- CuYSb (P-6m2): r²SCAN N(EF) with SOC 0.49 per eV per atom
- Pt5Sc3 (Cmmm): r²SCAN unscreened intraband plasma energy 3.90 eV, smallest eigenvalue of the unscreened plasma frequency tensor 3.18 eV, lowest volume plasmon energy Ep 11.83 eV, −Re(ε)/Im(ε) at a wavelength of 633 nm 0.08, solar-weighted absorptance of an optically thick sample 43 %, luminous transmittance of a 10 nm thick film 26 %
- A15 IrTi3: r²SCAN Re(ε) at 633 nm -6.6, imaginary permittivity ε″ at 633 nm 33
- IrCa3O6 (P2_1/c): r²SCAN Ir 5d orbital occupancy per atom 6.0, normalized first moment of the occupied Ir 5d projected density of states about the VBM -5.09 eV, O 2p orbital occupancy per atom 5.1, normalized first moment of the occupied O 2p projected density of states about the VBM -2.64 eV
- InTiSe2 (P-6m2): r²SCAN saturation magnetization 0.067 T, Fermi-level spin polarization 66 %
- Ba2BiSe4 (Pbam): r2SCAN+rVV10 small-sphere absorption in water over the 400–700 nm range 4.4 μm²/μm³, small-sphere absorption in water over the 700–1350 nm range 10 μm²/μm³
- GaPtSr2N (P2_1/m): r²SCAN elastic shear modulus 16.9 GPa, Young's modulus 45.7 GPa, Poisson's ratio 0.35, D_calc 6.63 g/cm^3, bulk modulus B 46.0 GPa, Ranganathan–Ostoja-Starzewski anisotropy index 1.8
- LaRuGa (P4/nmm): r²SCAN Re(ε) at 633 nm 5.5, imaginary permittivity ε″ at 633 nm 24